First-principles data

Formula  Functional  Remark  Reaction threshold energy from thermochemistry at 0 K [eV]
gas-phase ion-pair formation e⁻ + SiMe2(iPr) → SiMe(iPr)⁺ + CH3⁻ + e⁻  PBE0-D3(BJ)//ωB97X-D3(BJ)  not checked against measurements  10.19